Computed values

MnIr$_{6}$Zn$_{5}$C$_{3}$ in Pmma | DFT-PBE | maximum site-projected spin moment: 2.290 μ_B
YSc4GaN6 in Cm | r2SCAN+rVV10 | CBM effective mass: 0.29 mₑ
LaFe$_{3}$O$_{6}$ in P3m1 | DFT-PBEsol (remark: not the ground state) | mean atomic volume: 12.3 Å3/atom
SiGe in R3m, (0001) plane strained biaxially by +1% | PBE0 (remark: doubtful: the k-points may have missed a band edge, or a crossing of bands) | computed band-gap energy: 1.63 eV [expt.: Si0.5Ge0.5 (alloy, amorphous): optical gap 1.45 eV (film, hydrogenated a-Si,Ge:H, about 50 at.% Ge, glow discharge, Tauc plot)]
ZrHfO$_{4}$ in I4$_{1}$/a | DFT-HSE06 | computed direct band gap: 5.972 eV
TaVTe2 in R-3m | SevenNet-l3i5 (machine-learned potential) (remark: doubtful: it relaxed to a cell whose proportions differ from the given one's by over 8%) | enthalpy of formation: 0.17 eV per atom
TiMg in Pm$\bar{3}$m | PET-OMat-S (machine-learned potential) | enthalpy of formation: 0.24 eV per atom
Zr$_{2}$InS$_{3}$ in P$\bar{3}$m1 | rVV10 | electronic density of states near the Fermi level (within about 0.2 eV): 0.483 states/eV per atom
BaPbZr2O6 in P4/mmm, +1.5% uniaxial strain along [110] | PET-OMat-S (machine-learned potential) | E$_{strained}$ − E$_{unstrained}$: 2.112 meV atom⁻¹ | longitudinal stress in uniaxial tension (+) or compression (−): 3.031 GPa
MgCdZn$_{2}$O$_{4}$ in R3m, (11$\bar{2}$0) plane strained biaxially by +2.25% | MACE-MPA-0+D3(BJ) (machine-learned potential) | mean atomic volume: 13.4 Å3/atom
Ba3MnO4F in C2/c | PBE+U | mean atomic volume: 17.9 Å3/atom
EuBi$_{3}$ in P4/mmm, (001) plane strained biaxially by +1.5% | PET-OMat-S (machine-learned potential) | mean atomic volume: 31.8 Å3/atom
TbN in Fm-3m | PET-OMat-S (machine-learned potential) | G$_{H}$: 120.4 GPa | E$_{VRH}$: 288.4 GPa | elastic tensor component C$_{11}$: 324.5 GPa | elastic tensor component C$_{12}$: 76.45 GPa | elastic tensor component C$_{44}$: 118.0 GPa | ν$_{H}$: 0.198
KLiMn2O4 in Pmm2 | DFT-PBEsol | mean atomic volume: 12.1 Å3/atom
BaSrNb2O6 in Fm-3m | WC (remark: doubtful: it includes the strain energy of another functional's geometry) | enthalpy of formation: -3.05 eV per atom
Hf$_{2}$Ti$_{2}$C$_{3}$N in R3m, under 12 GPa | optB88-vdW | mean atomic volume: 10.7 Å3/atom